DFT results

densified glassy SiO2, one HF molecule, at one cell's bottleneck, in a ring of 10 Si and 10 O atoms, centred 2.1 Å from the nearest atom of the undisturbed glass, closest contact H to O 1.61 Å by transition-state theory on r2SCAN+rVV10 (remark: not checked against measurements; the glass is a bond-switching model; may hold only below about 10^4 Pa; uncertain by an order of magnitude or more; a real film may be far more permeable) → log10 of that cell's dilute-gas permeability in mol/(m s Pa) at 25 °C -20.3